r2SCAN with HSE06's shift gives amorphous Ga26Ge20Se54 (remark: a learned potential made the glass) an index of refraction (n) for 1550 nm light of 2.909. r2SCAN+rVV10 gives 50Nb2O5·50Ta2O5 glass (remark: a learned potential made the glass) an E-modulus of 83.5 GPa, an average cation coordination number of 5.69, a bond length averaged over all bonds of 1.958 Å and a formation energy E_f of -2.93 eV atom⁻¹. r2SCAN with HSE06's shift gives 60ZnO-23GeO2-17HfO2 glass (mol%) (remark: a learned potential made the glass) an index of refraction (n) for 633 nm light of 1.957. r2SCAN+rVV10 predicts that Ge11As50Te39 glass (remark: a learned potential made the glass) has a mass per unit volume of 5.213 g cm⁻³, an E-modulus of 22.5 GPa, an average coordination number of 2.74, a bond length averaged over all bonds of 2.582 Å and a formation energy E_f of 0.0987 eV atom⁻¹.